Simulation summary

mTASK run on Al2 Mg3 P4 (space group C2/c, #15), at 6 GPa finished: onset of strong absorption (10 per μm) = 4.050 eV, reflectance at 589 nm = 21.30 %, refractive index at 589 nm = 2.715, extinction coefficient at 589 nm = 0.000, refractive index at 193 nm = 2.879, extinction coefficient at 193 nm = 2.643
rev-vdW-DF2 run on Hf2 S8 Sn1 Zr1 (space group P1, #1), at 0.5 GPa finished: volume = 22.2 Å³/atom
PET-MAD-S 1.6 (machine-learned potential) run on In2 Ti3 Zn1 (space group P4/mmm, #123) (remark: without LO-TO splitting) finished: highest zone-center phonon = 231 cm-1
GGA-PBEsol run on Fe3 Mo1 (space group Pm-3n, #223), on the lattice of CrFe3 finished: calculated band gap = 0.00 eV
r²SCAN run on hexagonal Pd2Si, -2% biaxial strain in the (10-10) plane finished: density of states within about 0.2 eV of the Fermi level = 0.195 states/eV per atom, energy relative to the unstrained cell = 6.360 meV/atom, mean in-plane stress, positive in tension = -3.996 GPa
r²SCAN run on B2 Hf3 N1 (space group P-3m1, #164) finished: formation energy = -1.04 eV/atom
r²SCAN+rVV10 run on 1T-TiSe2, -0.75% uniaxial strain along [11-20] finished: density of states within about 0.2 eV of the Fermi level = 0.235 states/eV per atom, mean Fermi velocity = 3.389 10⁵ m/s
r²SCAN run on galena (PbS) (space group Fm-3m, #225), +0.5% biaxial strain in the (110) plane finished: energy relative to the unstrained cell = 0.401 meV/atom, mean in-plane stress, positive in tension = 0.527 GPa
MACE-MPA-0 (machine-learned potential) run on Cd1 Cu2 Ge1 Te4 (space group C2, #5) finished: energy relative to the I-42m order = 12.75 meV/atom
WC run on Li1 Ni5 (space group R32, #155), no spin (remark: doubtful: it includes the strain energy of another functional's geometry) finished: energy relative to the ferromagnetic start = 32.68 meV per Ni atom
HSE run on Ru1 Y1 Zn4 (space group F-43m, #216) finished: lowest optical phonon at the zone centre (negative if imaginary) = 98.32 cm⁻¹
HSE06@PBE run on Al8 As3 P1 Sb4 (space group C2, #5) finished: calculated band gap = 1.78 eV
r²SCAN+rVV10+SOC run on Ag3 Nb1 Se2 Te2 (space group Fmm2, #42) finished: volume = 25.9 Å³/atom
r²SCAN run on CoNiAl12 (space group P-1), +1.2% uniaxial strain along [001] finished: longest distance from Al to its first shell of neighbours = 3.008 Å
vdW-DF2 run on Ag1 H3 K1 (space group I4/mmm, #139) finished: electron effective mass = 0.26 m_e
rev-vdW-DF2 run on TaPtS2Se2 (space group Cm) finished: calculated band gap = 0.00 eV
DFT-LDA run on Br3 Rb1 Ti1 (space group P6_3/mmc, #194), -0.8% biaxial strain in the (11-20) plane finished: density of states within about 0.2 eV of the Fermi level = 0.529 states/eV per atom, largest spin moment on one atom = 1.058 μB
PET-OMat-S (machine-learned potential) run on Fe1 Ni6 Pd1 (space group P-6m2, #187) finished: volume = 11.5 Å³/atom
DFT-LDA run on Pd2NiSi4 (space group C2/m) finished: density of states within about 0.2 eV of the Fermi level = 0.340 states/eV per atom
GW (G0W0 from r²SCAN) run on K2MnCl4Br2 (space group I4/mmm), +1.2% uniaxial strain along [001] finished: calculated band gap = 2.77 eV
r²SCAN run on Hg1 Mn4 S4 Te1 (space group Cm, #8) finished: calculated band gap = 0.77 eV
GGA-PBEsol run on Al1 Ga1 Ta4 (space group Cmmm, #65) (remark: doubtful: two programs disagree under PBEsol) finished: extinction coefficient at 589 nm = 3.138
r²SCAN run on Ag4 Cu1 Pd5 (space group P4/mmm, #123) finished: density = 10.99 g/cm³, mean distance to the nearest neighbour = 2.754 Å, lattice constant a = 2.820 Å, lattice constant c = 19.51 Å, mean distance from the Ag site to its first shell of neighbours = 2.924 Å
HSE run on Al1 Ni1 Zn2 (space group P6_3/mmc, #194), on the lattice of PtZn2Al finished: calculated band gap = 0.00 eV